DFT results

Within MACE-MPA-0 (machine-learned potential), Ni$_{6}$SiS$_{2}$ in I4mm, no. 107 is found to have a bulk modulus of 138 GPa. ScGe (scandium germanide) in P2$_{1}$/m, no. 11 was studied in HSE06, where its bulk modulus equals 98 GPa. Mg$_{2}$SeI$_{2}$ in P$\bar{3}$m1, no. 164 was studied in LDA, where its bulk modulus equals 33 GPa. Within PET-OMat-S (machine-learned potential), Ba$_{3}$HfTiMnO$_{9}$ in P3m1, no. 156 is found to have a bulk modulus of 151 GPa. the Co-Ag compound Co$_{3}$Ag$_{2}$ in P3m1, no. 156 was studied in PET-OMat-S (machine-learned potential), where its bulk modulus equals 134 GPa. TaTe$_{5}$ (tantalum telluride) in Cmcm, no. 63 was studied in rVV10, where its bulk modulus equals 28 GPa. Within PBEsol, the Cr-Mn-Al compound CrMnAl in I4mm, no. 107 is found to have a bulk modulus of 214 GPa. Within PET-MAD-S 1.6 (machine-learned potential), Rh$_{6}$Al$_{6}$Si$_{2}$Ge in R$\bar{3}$, no. 148 is found to have a bulk modulus of 167 GPa.